Compound  Symmetry  Case  Functional  Remark  Result
SiSn  P63mc, no. 186  -0.5% (0001) biaxial strain  r2SCAN  -  energy relative to the unstrained cell 0.657 meV/atom; mean in-plane stress, positive in tension -0.781 GPa
TlSbF6  R-3m, no. 166  +1.5% shear deformation between [1-100] and [11-20]  r2SCAN  -  energy relative to the unstrained cell -3.799 meV/atom; shear stress 0.132 GPa
rutile-type OsO2  -  +5.4% shear deformation between [110] and [001]  SevenNet-0 (machine-learned potential)  -  energy relative to the unstrained cell 5.551 meV/atom; shear stress 3.027 GPa
LaBiAl2O6  Imm2, no. 44  [100] axis strained by +3%, remaining dimensions unchanged  PBEsol  -  energy relative to the unstrained cell 10.04 meV/atom; uniaxial stress, positive in tension 9.552 GPa
zinc-blende SiGe  -  +1.2% (111) biaxial strain  Tersoff (force field)  -  energy relative to the unstrained cell 3.766 meV/atom; mean in-plane stress, positive in tension 2.322 GPa
HfZr2TiO8  Pm  +2% biaxial strain in the (001) plane  PBEsol  -  energy relative to the unstrained cell 4.722 meV/atom; mean in-plane stress, positive in tension 1.927 GPa
trigonal Se  P3121  -0.8% biaxial strain in the (11-20) plane  MACE-MPA-0+D3(BJ) (machine-learned potential)  -  energy relative to the unstrained cell 0.418 meV/atom; mean in-plane stress, positive in tension -0.293 GPa
WC-type ZrTe  -  +1.6% (10-10) biaxial strain  HSE06  -  energy relative to the unstrained cell 7.067 meV/atom; mean in-plane stress, positive in tension 3.028 GPa
MgLu2GeO6  R3, no. 146  -2.4% (0001) biaxial strain  PBEsol  -  energy relative to the unstrained cell 15.56 meV/atom; mean in-plane stress, positive in tension -9.544 GPa
MgCu2GeSe4  I-42m, no. 121  [001] axis strained uniaxially by +3%  PET-OMat-S (machine-learned potential)  -  energy relative to the unstrained cell 2.904 meV/atom; uniaxial stress, positive in tension 1.355 GPa
MnFe2Si  Fm-3m, no. 225  +0.8% (110) biaxial strain  HSE06  doubtful  energy relative to the unstrained cell -84.37 meV/atom; mean in-plane stress, positive in tension -8.274 GPa
Ca6Se3O2  C2/m, no. 12  -1% (001) biaxial strain  r2SCAN  -  energy relative to the unstrained cell 1.769 meV/atom; mean in-plane stress, positive in tension -1.259 GPa
monoclinic Ba2BiSbO6  -  [100] axis strained uniaxially by +2%  BLYP+D3  -  energy relative to the unstrained cell 2.815 meV/atom; uniaxial stress, positive in tension 2.617 GPa
9R perovskite BaSiO3  -  +1.2% (11-20) biaxial strain  PBEsol  -  energy relative to the unstrained cell 3.535 meV/atom; mean in-plane stress, positive in tension 3.955 GPa
Mg6SO3Se2  P1, no. 1  +1% (100) biaxial strain  r2SCAN  -  energy relative to the unstrained cell 1.593 meV/atom; mean in-plane stress, positive in tension 1.460 GPa
Mn2CoZn  P4mm, no. 99  (100)-plane biaxial strain: +1.5%, cell clamped out of plane  PET-OMat-S (machine-learned potential)  -  energy relative to the unstrained cell 0.719 meV/atom; mean in-plane stress, positive in tension 1.308 GPa
beta-Ga2O3  C2/m, no. 12  -2.4% (100) biaxial strain  GFN1-xTB (tight binding)  -  energy relative to the unstrained cell 6.585 meV/atom; mean in-plane stress, positive in tension -4.088 GPa
alpha-PbO2-type GeO2  -  +4.5% shear deformation between [010] and [100]  rigid-ion Morse (force field)  -  energy relative to the unstrained cell 7.114 meV/atom; shear stress 5.356 GPa
Mg2BrI3  Pm  -1.5% uniaxial strain along [010]  LDA  -  energy relative to the unstrained cell 1.062 meV/atom; uniaxial stress, positive in tension -0.758 GPa
In6P3AsSb2  P3m1, no. 156  [1-100] axis strained by -1.5%, remaining dimensions unchanged  PBEsol  -  energy relative to the unstrained cell 1.739 meV/atom; uniaxial stress, positive in tension -1.362 GPa
Mg2CaBN3  P63/mmc, no. 194  (0001)-plane biaxial strain: -1.5%, cell clamped out of plane  LAK  -  energy relative to the unstrained cell 4.403 meV/atom; mean in-plane stress, positive in tension -3.328 GPa
L10 CoPt  -  [001] axis strained uniaxially by -2%  MEAM (force field)  -  energy relative to the unstrained cell 2.459 meV/atom; uniaxial stress, positive in tension -2.878 GPa
Mg2CdZnO4  I-42m  +2.4% biaxial strain in the (001) plane  AM05  -  energy relative to the unstrained cell 2.495 meV/atom; mean in-plane stress, positive in tension 1.328 GPa
LiZrPtGa  F-43m, no. 216  (001)-plane biaxial strain: +4.5%, cell clamped out of plane  optB88-vdW  -  energy relative to the unstrained cell 49.71 meV/atom; mean in-plane stress, positive in tension 10.11 GPa
B11 TiAg  P4/nmm, no. 129  [110] axis strained uniaxially by +2.4%  MACE-MPA-0 (machine-learned potential)  -  energy relative to the unstrained cell 1.718 meV/atom; uniaxial stress, positive in tension 1.370 GPa
Ge3Ga3Sb3SeS2  P31m, no. 157  [11-20] axis strained uniaxially by +1%  r²SCAN+D3(BJ)  -  energy relative to the unstrained cell 0.667 meV/atom; uniaxial stress, positive in tension 0.808 GPa
Sc3CoIn2  P4/mmm  -1.2% biaxial strain in the (110) plane  PET-OMat-S (machine-learned potential)  -  energy relative to the unstrained cell 2.771 meV/atom; mean in-plane stress, positive in tension -1.906 GPa
Sb2Se2Te  R-3m  -1% uniaxial strain along [11-20]  PET-OMat-S+D3(BJ) (machine-learned potential)  -  energy relative to the unstrained cell 0.402 meV/atom; uniaxial stress, positive in tension -0.464 GPa
CuBC4N4  P-43m, no. 215  -2.4% (111) biaxial strain  r2SCAN  -  energy relative to the unstrained cell 2.585 meV/atom; mean in-plane stress, positive in tension -1.030 GPa
Y2CS  R3m, no. 160  -1.5% (11-20) biaxial strain  PET-OMAD-S (machine-learned potential)  -  energy relative to the unstrained cell 5.929 meV/atom; mean in-plane stress, positive in tension -3.470 GPa
Ta3Rh5  Cmmm, no. 65  -1.6% (001) biaxial strain  MACE-MPA-0 (machine-learned potential)  -  energy relative to the unstrained cell 7.091 meV/atom; mean in-plane stress, positive in tension -4.736 GPa
wurtzite InP  P63mc, no. 186  -1.5% (10-10) biaxial strain  PET-OMAD-S (machine-learned potential)  -  energy relative to the unstrained cell 4.088 meV/atom; mean in-plane stress, positive in tension -1.759 GPa